{"compound": "orthorhombic TaVMo₂", "space_group": "Cmmm", "method": "r2SCAN", "formation energy [eV per atom]": -0.09}
{"compound": "monoclinic SiAs", "system": "pressurized to 6 GPa", "method": "PET-OMat-S+D3(BJ) (machine-learned potential)", "minimum optical phonon frequency ω_min at the Γ point (imaginary modes negative) [cm⁻¹]": 65.21}
{"compound": "monoclinic Ca₃Nb₂O₈", "space_group": "C2/m", "method": "r²SCAN+D3(BJ)-ATM", "static dielectric constant ε_0": 17.8, "expt.": "Ca3Nb2O8 (phase not stated): static permittivity = 38 (ceramic, at 5.9 GHz)"}
{"compound": "ZnNbPt2", "space_group": "P4/mmm", "method": "HSE06", "volume [Å^3/atom]": 15.1}
{"compound": "CuAu-ordered CuInS2", "space_group": "P-4m2", "system": "+1% biaxial strain in the (001) plane", "method": "PET-MAD-S 1.6+D3(BJ) (machine-learned potential)", "strain-induced change in total energy [meV/atom]": 0.868, "average of the two in-plane principal stresses (tension taken as positive) [GPa]": 0.662}
{"compound": "monoclinic ordered Ga₀.₂Al₀.₈As", "space_group": "Cm", "method": "AM05", "remark": "doubtful: it includes the strain energy of another functional's geometry", "formation energy [eV per atom]": -0.38}
{"compound": "monoclinic Se", "space_group": "C2/m", "method": "HSE06+D3(BJ)", "computed E_gap [eV]": 0.77, "expt.": "Se (P3121): band gap = 1.8 eV (0 K)"}
{"compound": "rhombohedral Mg₂Sc₂Cu₃", "space_group": "R3̄m", "method": "HSE06", "remark": "doubtful: it includes the strain energy of another functional's geometry", "formation energy [eV per atom]": -0.14}
{"compound": "trigonal KMgSbCl₆", "space_group": "P312", "method": "LDA", "remark": "doubtful", "direction-averaged hole mass m_h (harmonic mean) [m₀]": 4.524}
{"compound": "monoclinic ZnPbAsSb", "space_group": "Cc", "method": "r2SCAN", "unit-cell parameter a [Å]": 8.735, "unit-cell edge length b [Å]": 8.738, "c-axis lattice parameter [Å]": 7.598, "crystallographic density D_x [g/cm³]": 6.563, "average nearest-neighbor distance [Å]": 2.579, "lattice angle β of the conventional cell [°]": 125.0}
{"compound": "triclinic Ti₈Al₂BiSb", "space_group": "P1̄", "method": "HSE06", "density of states within about 0.4 eV of the Fermi energy [states/eV per atom]": 0.589, "max. Γ phonon freq. (computed cell) [cm⁻¹]": 315.3}
{"compound": "orthorhombic TiVIr₂O₈", "space_group": "Immm", "method": "r2SCAN", "minimum optical phonon frequency ω_min at the Γ point (imaginary modes negative) [cm⁻¹]": 71.05}
{"compound": "orthorhombic ordered Hg₀.₂Zn₀.₈Se₀.₈Te₀.₂", "space_group": "Imm2", "method": "Stillinger-Weber (force field)", "polycrystalline shear modulus in the Voigt-Reuss-Hill approximation [GPa]": 24.91, "Young's modulus E in the Hill approximation [GPa]": 66.22, "Voigt-Reuss-Hill Poisson ratio ν_VRH": 0.329, "v_L (polycrystal) [km/s]": 4.019, "S-wave velocity of the polycrystalline material [km/s]": 2.027, "θ_D from the mean sound velocity [K]": 232.0}
{"compound": "rhombohedral ordered ReSTe₀.₇₅Se₀.₂₅", "space_group": "R3m", "system": "(0001) plane strained biaxially by -0.5%", "method": "PBEsol", "density of states within about 0.4 eV of the Fermi energy [states/eV per atom]": 0.192, "strain-induced change in total energy [meV/atom]": 0.584, "average of the two in-plane principal stresses (tension taken as positive) [GPa]": -0.929}
{"compound": "rhombohedral ordered Ge₀.₇₅Sn₀.₂₅Te", "space_group": "R3̄m", "method": "PBEsol", "volume [Å^3/atom]": 27.0}
{"compound": "W5Cr", "space_group": "P4/mmm", "method": "PBEsol", "density of states within about 0.2 eV of the Fermi energy [states/eV per atom]": 0.535, "polycrystalline shear modulus in the Voigt-Reuss-Hill approximation [GPa]": 145.1, "Young's modulus E in the Hill approximation [GPa]": 377.2, "elastic stiffness constant C11 [GPa]": 533.9, "elastic stiffness constant C12 [GPa]": 195.1, "elastic stiffness constant C13 [GPa]": 210.4}
{"compound": "Al4P3As", "space_group": "Amm2", "system": "-4.5% biaxial strain in the (010) plane", "method": "PBEsol", "minimum optical phonon frequency ω_min at the Γ point (imaginary modes negative) [cm⁻¹]": 71.78, "orientation-averaged phonon thermal conductivity at 300 K [W/m·K]": 38.07, "κ_l,avg (300 K, no isotope scattering) [W/m·K]": 38.07}
{"compound": "cubic Cd₃Sn", "space_group": "Pm3̄m", "method": "HISS", "minimum optical phonon frequency ω_min at the Γ point (imaginary modes negative) [cm⁻¹]": 45.81}
{"compound": "CdGaAsS", "space_group": "R3m", "method": "HSE06", "computed E_gap [eV]": 1.41}
{"compound": "orthorhombic Rb₂VCl₃F", "space_group": "Immm", "system": "+2.4% strain along [001], no Poisson relaxation", "method": "HSE06", "remark": "not the ground state", "minimum optical phonon frequency ω_min at the Γ point (imaginary modes negative) [cm⁻¹]": 47.44}
{"compound": "LuNiSiN", "space_group": "P4/nmm", "method": "PET-OMAD-S (machine-learned potential)", "remark": "without LO-TO splitting", "highest-frequency Γ mode without LO–TO splitting [cm⁻¹]": 835}
{"compound": "Cs2AgAuTiS4", "space_group": "C222", "method": "rVV10", "formation energy [eV per atom]": -1.09}
{"compound": "NbGa", "space_group": "Cmcm", "system": "-1.5% biaxial strain in the (010) plane", "method": "SevenNet-0 (machine-learned potential)", "remark": "without LO-TO splitting", "highest-frequency Γ mode without LO–TO splitting [cm⁻¹]": 282}
{"compound": "tetragonal WPd₂Ag", "space_group": "P4/mmm", "system": "(001) plane strained biaxially by +1.5%", "method": "EAM (force field)", "volume [Å^3/atom]": 16.5}
{"compound": "monoclinic Hg₃Zn₃Se₄Te₂", "space_group": "Cm", "method": "r2SCAN", "minimum optical phonon frequency ω_min at the Γ point (imaginary modes negative) [cm⁻¹]": 17.70}
{"compound": "FeB2", "space_group": "Pmmn", "method": "LDA", "density of states within about 0.2 eV of the Fermi energy [states/eV per atom]": 0.294}
{"compound": "trigonal TlCdBiCl₆", "space_group": "P312", "method": "HSE06", "computed minimum direct band gap [eV]": 4.554}
{"compound": "tetragonal Ba₂IrO₄", "space_group": "I4/mmm", "system": "(110) plane strained biaxially by -0.5%", "method": "r2SCAN", "density of states within about 0.2 eV of the Fermi energy [states/eV per atom]": 0.501, "strain-induced change in total energy [meV/atom]": 0.519, "average of the two in-plane principal stresses (tension taken as positive) [GPa]": -1.120}
{"compound": "Sc2P", "space_group": "P4/nmm", "method": "HSE06", "density of states within about 0.2 eV of the Fermi energy [states/eV per atom]": 0.560, "polycrystalline shear modulus in the Voigt-Reuss-Hill approximation [GPa]": 74.21, "Young's modulus E in the Hill approximation [GPa]": 178.6, "elastic stiffness constant C11 [GPa]": 176.1, "elastic stiffness constant C12 [GPa]": 56.26, "elastic stiffness constant C13 [GPa]": 49.13}
{"compound": "Sc3InAl2N6", "space_group": "P3m1", "method": "LDA", "remark": "doubtful: it includes the strain energy of another functional's geometry", "formation energy [eV per atom]": -1.64}
{"compound": "rhombohedral AlBP₂", "space_group": "R3m", "system": "pressurized to 8 GPa", "method": "HSE06", "computed E_gap [eV]": 1.05}
{"compound": "1T-TaSe₂", "method": "rVV10", "minimum optical phonon frequency ω_min at the Γ point (imaginary modes negative) [cm⁻¹]": 138.7}